compound; space group; case; method; work function [eV]
CuAu3; I4/mmm; (100) slab, 9.9 Å thick film; DFT (PBEsol); 5.03
Zr3S; I-4; (100) slab, 10.7 Å thick film; DFT (LDA); 3.68
Al2CoY; Cmcm; (001) slab, 7.0 Å thick film; hybrid DFT (HSE06); 3.93
Au3InSbBi; P2_1/m; (010) slab, 6.1 Å thick film; AM05; 4.22